Calculated properties

BaSnGe2 (Cmcm)
functional: PBE
remark: doubtful: it includes the strain energy of another functional's geometry
energy relative to the composition-weighted average of BaSn3 and BaGe3 in their P63/mmc forms: 26.30 meV per atom